DD-r2SCANH gives B substituting for Ga in β-GaS (P63/mmc) (1 in 16) a calculated widest gap near the Fermi level of 2.412 eV and a calculated gap between filled and empty levels of 2.412 eV. Measurements on undoped GaS (P63/mmc) find a band gap of 2.5 eV.